Computed values

low-density non-crystalline InGaZnO4 (mass density 5.24 g/cm³), O atom (bonded to 2 In and 1 Zn; 2.82 Å from the defect) at interstitial H (charge +1; as a hydroxyl; nearest metals Ga at 2.5 Å, Zn at 2.7 Å, In at 2.9 Å, Ga at 3.0 Å and In at 3.0 Å) | HSE06 on r2SCAN geometries (remark: such values missed their lab check; a learned potential made the glass) | ¹⁷O NMR quadrupolar coupling parameter C_Q 5.19 MHz